Simulation summary

Task: estimate the r2SCAN result for Y3AuIn3 intermetallic [C2/m].
Answer: ρλ along the worst axis 52.5 ×10⁻¹⁶ Ω m²

Q: What does r2SCAN give for Mg5Ni6Ga intermetallic [Immm]?
A: The ρλ along the worst axis is 14.4 ×10⁻¹⁶ Ω m² and the transport spin polarisation is 50 %.